{"compound": "P in place of one Ru atom 4.2 Å below the Al/Ru-terminated RuAl(110) surface", "method": "BEEF-vdW on rescaled rev-vdW-DF2 geometries", "remark": "the same calculation in rev-vdW-DF2 missed its lab check on pure metals", "substitution energy (P taken from gaseous PH3 minus 3/2 H2, Ru returned to solid Ru) [eV]": 0.94}
{"compound": "Ni/Si-terminated NiSi(010) with one Si atom 1.6 Å below the surface replaced by Ge", "system": "axes b < a < c", "method": "r2SCAN+rVV10 on rescaled rev-vdW-DF2 geometries", "remark": "the same calculation in rev-vdW-DF2 missed its lab check on pure metals", "substitution energy (Ge taken from solid Ge, Si returned to solid Si) [eV]": 0.58, "segregation energy (from the like site 5.0 Å deep, negative if this site is favored) [eV]": 0.09}
{"compound": "Al-terminated Al₃Ta(110) with one Al atom in the surface plane replaced by Si", "method": "BEEF-vdW on rescaled rev-vdW-DF2 geometries", "remark": "the same calculation in rev-vdW-DF2 missed its lab check on pure metals", "substitution energy (Si taken from solid Si, Al returned to solid Al) [eV]": 0.05, "segregation energy (from the like site 5.3 Å deep, negative if this site is favored) [eV]": -0.24}
{"compound": "Si-terminated IrSi(011) with one Si atom in the surface plane replaced by Mo", "system": "axes b < a < c", "method": "RPBE on rescaled rev-vdW-DF2 geometries", "remark": "the same calculation in rev-vdW-DF2 missed its lab check on pure metals", "substitution energy (Mo taken from solid Mo, Si returned to solid Si) [eV]": 2.58}
{"compound": "Cu_Si in RhSi(011) (MnP type, Si termination, depth 4.2 Å)", "system": "axes b < a < c", "method": "RPBE on rescaled rev-vdW-DF2 geometries", "remark": "the same calculation in rev-vdW-DF2 missed its lab check on pure metals", "substitution energy (Cu taken from solid Cu, Si returned to solid Si) [eV]": 2.40}
{"compound": "Ag in place of one Rh atom in the top plane of the Rh(111) surface", "method": "RPBE on rescaled rev-vdW-DF2 geometries", "remark": "the same calculation in rev-vdW-DF2 missed its lab check on pure metals", "substitution energy (Ag taken from solid Ag, Rh returned to solid Rh) [eV]": 0.07, "segregation energy (from the like site 4.3 Å deep, negative if this site is favored) [eV]": -1.14}
{"compound": "W_Ru substitutional defect in the outermost plane of the stepped Ru(10-15) facet", "method": "rev-vdW-DF2", "remark": "this method missed its lab check on pure metals", "substitution energy (W taken from solid W, Ru returned to solid Ru) [eV]": 0.01, "segregation energy (from the like site 3.9 Å deep, negative if this site is favored) [eV]": 0.36}
{"compound": "In in place of one Si atom 2.5 Å below the Si-terminated tetragonal WSi2(112) surface", "method": "RPBE on rescaled rev-vdW-DF2 geometries", "remark": "the same calculation in rev-vdW-DF2 missed its lab check on pure metals; metastable, as a structure with a displaced host atom lies over 1 eV lower", "substitution energy (In taken from gaseous InH3 minus 3/2 H2, Si returned to solid Si) [eV]": 1.07, "segregation energy (from the like site 4.4 Å deep, negative if this site is favored) [eV]": 0.26}